DFT results

r2SCAN+rVV10 gives one N2 molecule in low-density amorphous SiO₂ (at the migration bottleneck of one glass model, inside a ring with 8 Si and 8 O members, centred 2.37 Å from the nearest atom before gas insertion, tightest contact 2.64 Å from guest N to host O) (remark: the glass is a bond-switching model) a jump distance of 4.5 Å, a max net atomic shift over the hop (glass atoms only) of 0.3 Å, an activation energy for that single hop out of the shallower well (coarser computational settings) of 0.31 eV and an energy barrier for that single jump from its lower-energy side at coarser settings of 0.73 eV. r2SCAN+rVV10 predicts that one CH4 molecule in amorphous hydrogenated silicon carbonitride (a-SiCN:H) containing 39 at.% hydrogen (Si₃₆N₂₂C₂₈H₅₄ model) (at the migration bottleneck of one glass model, centred 1.97 Å from the nearest atom before gas insertion, tightest contact 1.70 Å from guest H to host H) (remark: the glass is a bond-switching model) has a jump distance of 5.7 Å, a max net atomic shift over the hop (glass atoms only) of 2.0 Å, an activation energy for that single hop out of the shallower well (coarser computational settings) of 0.81 eV and an energy barrier for that single jump from its lower-energy side at coarser settings of 0.89 eV. r2SCAN+rVV10 gives one Ne atom in amorphous hydrogenated silicon carbonitride (a-SiCN:H) containing 21 at.% hydrogen (Si₄₆N₃₂C₂₆H₂₈ model) (one cell's bottleneck, ring composition 9 Si, 4 C, 5 N, center 1.45 Å from the nearest unperturbed host atom, shortest guest–host distance 1.82 Å (Ne–H)) (remark: the glass is a bond-switching model) a jump distance of 5.7 Å, a max net atomic shift over the hop (glass atoms only) of 0.2 Å, an activation energy for that single hop out of the shallower well (coarser computational settings) of 0.85 eV and an energy barrier for that single jump from its lower-energy side at coarser settings of 1.13 eV. r2SCAN+rVV10 predicts that one N2 molecule in P-doped silica glass (PSG, atomic P/Si = 1/8, Si₃₂P₄O₇₄ supercell) (bottleneck geometry for a single cell: centre to nearest atom of the empty glass 1.99 Å, ring composition 6 Si, 1 P and 7 O, shortest guest–glass separation N···O 2.55 Å) (remark: the glass is a bond-switching model) has a jump distance of 5.8 Å, a max net atomic shift over the hop (glass atoms only) of 0.2 Å, an activation energy for that single hop out of the shallower well (coarser computational settings) of 1.13 eV and an energy barrier for that single jump from its lower-energy side at coarser settings of 1.43 eV. r2SCAN+rVV10 predicts that one Ne atom in B/P co-doped amorphous silica (3 B and 2 P per 14 Si, Si₂₈B₆P₄O₇₅ supercell) (in the ring of 5 Si, 1 B, 1 P and 7 O atoms forming one cell's bottleneck, centered 2.04 Å from the closest atom of the undeformed glass, with a closest contact of 2.45 Å between Ne and O) (remark: the glass is a bond-switching model; the top is approximate, as no saddle converged) has a jump distance of 5.1 Å, a max net atomic shift over the hop (glass atoms only) of 0.2 Å, an activation energy for that single hop out of the shallower well (coarser computational settings) of 0.26 eV and an energy barrier for that single jump from its lower-energy side at coarser settings of 0.36 eV. r2SCAN+rVV10 gives one Kr atom in Si₃₀C₁₀O₅₅H₃₀ supercell representing OSG (SiCOH) with 1 terminal methyl per 3 Si (at the bottleneck of one simulation cell, centered 1.07 Å from the nearest atom of the unperturbed glass, shortest guest–host contact Kr···H 2.66 Å) (remark: the glass is a bond-switching model) a jump distance of 4.4 Å, a max net atomic shift over the hop (glass atoms only) of 1.4 Å, an activation energy for that single hop out of the shallower well (coarser computational settings) of 0.14 eV and an energy barrier for that single jump from its lower-energy side at coarser settings of 0.47 eV. r2SCAN+rVV10 gives one CH4 molecule in methylated silica glass (SiCOH) with equal numbers of methyl groups and Si atoms (simulation cell Si₂₂C₂₂O₃₃H₆₆) (at the migration bottleneck of one glass model, centred 1.67 Å from the nearest atom before gas insertion, tightest contact 2.10 Å from guest H to host H) (remark: the glass is a bond-switching model) a jump distance of 1.7 Å, a max net atomic shift over the hop (glass atoms only) of 1.2 Å, an activation energy for that single hop out of the shallower well (coarser computational settings) of 0.12 eV and an energy barrier for that single jump from its lower-energy side at coarser settings of 0.17 eV. r2SCAN+rVV10 gives one Kr atom in a-Si₃N₄ (diffusion bottleneck in one simulation cell, ring of 5 Si + 5 N, center 1.85 Å from the nearest unperturbed host atom, closest contact d(Kr–Si) = 2.23 Å) (remark: a learned potential made the glass; bonds of the glass change; a lower path may be missing) a jump distance of 2.4 Å, a max net atomic shift over the hop (glass atoms only) of 1.2 Å, an activation energy for that single hop out of the shallower well (coarser computational settings) of 0.56 eV and an energy barrier for that single jump from its lower-energy side at coarser settings of 3.35 eV. r2SCAN+rVV10 predicts that one CO2 molecule in H-free amorphous silicon oxycarbide with 9 at.% C (Si₄₂C₁₀O₆₄ model) (at the migration bottleneck of one glass model, inside a ring with 9 Si and 9 O members, centred 2.43 Å from the nearest atom before gas insertion, tightest contact 2.52 Å from guest C to host O) (remark: the glass is a bond-switching model; for the intact gas, which may also react with the glass) has a jump distance of 5.8 Å, a max net atomic shift over the hop (glass atoms only) of 0.2 Å, an activation energy for that single hop out of the shallower well (coarser computational settings) of 0.33 eV and an energy barrier for that single jump from its lower-energy side at coarser settings of 0.61 eV. r2SCAN+rVV10 gives one H2 molecule in a-Si₂N₂O (bottleneck geometry for a single cell: centre to nearest atom of the empty glass 1.97 Å, ring composition 6 Si, 2 N and 4 O, shortest guest–glass separation H···O 2.13 Å) (remark: a learned potential made the glass) a jump distance of 5.7 Å, a max net atomic shift over the hop (glass atoms only) of 0.1 Å, an activation energy for that single hop out of the shallower well (coarser computational settings) of 0.71 eV and an energy barrier for that single jump from its lower-energy side at coarser settings of 1.25 eV. r2SCAN+rVV10 predicts that one Cl2 molecule in porous low-k organosilicate glass (SiCOH) with two methyl groups per three Si atoms (simulated as Si₂₇C₁₈O₄₅H₅₄) (at the bottleneck of one simulation cell, centered 3.03 Å from the nearest atom of the unperturbed glass, shortest guest–host contact Cl···H 2.64 Å) (remark: the glass is a bond-switching model; for the intact gas, which may also react with the glass; a lower path may be missing) has a jump distance of 3.8 Å, a max net atomic shift over the hop (glass atoms only) of 0.3 Å, an activation energy for that single hop out of the shallower well (coarser computational settings) of 0.06 eV and an energy barrier for that single jump from its lower-energy side at coarser settings of 0.07 eV. r2SCAN+rVV10 predicts that one Ar atom in amorphous SiBCN containing 8 atomic percent hydrogen (modeled as Si₂₈B₂₄N₅₄C₈H₁₀) (one cell's bottleneck, ring composition 4 Si, 3 B, 7 N, center 1.73 Å from the nearest unperturbed host atom, shortest guest–host distance 2.07 Å (Ar–H)) (remark: the glass is a bond-switching model) has a jump distance of 6.3 Å, a max net atomic shift over the hop (glass atoms only) of 0.6 Å, an activation energy for that single hop out of the shallower well (coarser computational settings) of 2.99 eV and an energy barrier for that single jump from its lower-energy side at coarser settings of 3.10 eV. r2SCAN+rVV10 predicts that one triplet O2 molecule in amorphous SiOCN containing 11 atomic percent hydrogen (modeled as Si₄₀O₄₀N₁₈C₁₀H₁₄) (at one cell's bottleneck, in a ring of 9 Si, 2 C, 4 N and 3 O atoms, centred 1.97 Å from the nearest atom of the undisturbed glass, closest contact O to H 2.37 Å) (remark: the glass is a bond-switching model; the search can miss sites where the gas takes an electron or reacts) has a jump distance of 9.1 Å, a max net atomic shift over the hop (glass atoms only) of 0.1 Å, an activation energy for that single hop out of the shallower well (coarser computational settings) of 0.89 eV and an energy barrier for that single jump from its lower-energy side at coarser settings of 1.05 eV. r2SCAN+rVV10 predicts that one triplet O2 molecule in hydrogenated amorphous silicon carbide (SiC:H) with 42% H (modelled as Si40C44H60) (at one cell's bottleneck, centred 1.66 Å from the nearest atom of the undisturbed glass, closest contact O to H 1.99 Å) (remark: the glass is a bond-switching model; the search can miss sites where the gas takes an electron or reacts) has a jump distance of 4.4 Å, a max net atomic shift over the hop (glass atoms only) of 0.3 Å, an activation energy for that single hop out of the shallower well (coarser computational settings) of 0.38 eV and an energy barrier for that single jump from its lower-energy side at coarser settings of 0.41 eV. r2SCAN+rVV10 predicts that one Ar atom in amorphous Al2SiO5 (at one cell's bottleneck, in a ring of 4 Al, 2 Si and 6 O atoms, centred 1.96 Å from the nearest atom of the undisturbed glass, closest contact Ar to O 2.55 Å) (remark: a learned potential made the glass; bonds of the glass change) has a jump distance of 4.2 Å, a max net atomic shift over the hop (glass atoms only) of 0.4 Å, an activation energy for that single hop out of the shallower well (coarser computational settings) of 1.93 eV and an energy barrier for that single jump from its lower-energy side at coarser settings of 2.25 eV. r2SCAN+rVV10 predicts that one Kr atom in amorphous silicon nitride with 20 at.% incorporated H (SiN:H, simulated as Si₄₄N₆₂H₂₆) (in one cell's bottleneck window, ringed by 9 silicon and 9 nitrogen atoms, centered 1.71 Å from the nearest atom of the unperturbed matrix, closest approach 2.30 Å between krypton and hydrogen) (remark: the glass is a bond-switching model) has a jump distance of 5.2 Å, a max net atomic shift over the hop (glass atoms only) of 1.1 Å, an activation energy for that single hop out of the shallower well (coarser computational settings) of 0.72 eV and an energy barrier for that single jump from its lower-energy side at coarser settings of 2.59 eV. r2SCAN+rVV10 gives one He atom in hydrogenated amorphous carbon (a-C:H) with 36% H (modelled as C96H54) (at one cell's bottleneck, centred 1.68 Å from the nearest atom of the undisturbed glass, closest contact He to H 1.77 Å) (remark: the glass is a bond-switching model) a jump distance of 3.5 Å, a max net atomic shift over the hop (glass atoms only) of 0.4 Å, an activation energy for that single hop out of the shallower well (coarser computational settings) of 0.17 eV and an energy barrier for that single jump from its lower-energy side at coarser settings of 0.46 eV. r2SCAN+rVV10 predicts that one CH4 molecule in a-Si₄O₅N₂ (bottleneck in one amorphous cell, ringed by 9 Si, 2 N and 7 O atoms, centred 1.94 Å from the closest atom of the unperturbed matrix, shortest contact d(H–N) = 2.05 Å) (remark: a learned potential made the glass) has a jump distance of 3.6 Å, a max net atomic shift over the hop (glass atoms only) of 0.5 Å, an activation energy for that single hop out of the shallower well (coarser computational settings) of 0.35 eV and an energy barrier for that single jump from its lower-energy side at coarser settings of 2.23 eV. r2SCAN+rVV10 gives one Ar atom in borosilicate glass with four B to 15 Si (modelled as Si30B8O72) (at one cell's bottleneck, in a ring of 8 Si and 8 O atoms, centred 2.04 Å from the nearest atom of the undisturbed glass, closest contact Ar to O 2.73 Å) (remark: the glass is a bond-switching model) a jump distance of 6.2 Å, a max net atomic shift over the hop (glass atoms only) of 0.5 Å, an activation energy for that single hop out of the shallower well (coarser computational settings) of 0.74 eV and an energy barrier for that single jump from its lower-energy side at coarser settings of 1.15 eV. r2SCAN+rVV10 predicts that one HF molecule in amorphous silicon oxyfluoride (SiOF) whose F atomic fraction is 7% (represented by Si₃₆F₈O₆₈) (at the migration bottleneck of one glass model, inside a ring with 6 Si and 6 O members, centred 2.26 Å from the nearest atom before gas insertion, tightest contact 1.56 Å from guest H to host O) (remark: the glass is a bond-switching model) has a jump distance of 4.9 Å, a max net atomic shift over the hop (glass atoms only) of 0.3 Å, an activation energy for that single hop out of the shallower well (coarser computational settings) of 0.48 eV and an energy barrier for that single jump from its lower-energy side at coarser settings of 0.50 eV. r2SCAN+rVV10 predicts that one He atom in amorphous HfAl2O5 (at one cell's bottleneck, in a ring of 2 Al, 3 Hf and 5 O atoms, centred 1.63 Å from the nearest atom of the undisturbed glass, closest contact He to O 1.99 Å) (remark: a learned potential made the glass) has a jump distance of 3.0 Å, a max net atomic shift over the hop (glass atoms only) of 0.2 Å, an activation energy for that single hop out of the shallower well (coarser computational settings) of 0.62 eV and an energy barrier for that single jump from its lower-energy side at coarser settings of 0.69 eV.